| crystal | case | theory | remark | attacked-W Bader charge [e] | Bader charge on the leaving O atom [e] |
|---|---|---|---|---|---|
| amorphous WO3 | reaction W-O + NH3 → W-NH2 + H-O of one molecule with one W-O bond, at one 1.69 Å bond picked as typical, with the attacked W bonded to 6 O, and the leaving O to 1 W, before the molecule comes | r2SCAN+rVV10 | a learned potential made the glass; its cells are open ones, with large voids | 2.97 | -0.80 |